First-principles data

## interstitial O in amorphous InGaZnO4, at a site where it rests at charge 0 as a peroxide ion, with O bonded to Ga at 2.00 Å, Zn at 2.28 Å, and O bonded to Ga at 1.93 Å, Zn at 2.14 Å, In at 2.43 Å
HISS results
remark: a learned potential made the glass; not checked against measurements, and a related check on crystals missed; a single hole may be bound too weakly; one site in one model; includes a lasting rearrangement of the glass; a lower form of another sort isn't counted
correlation energy U including structural relaxation: -1.54 eV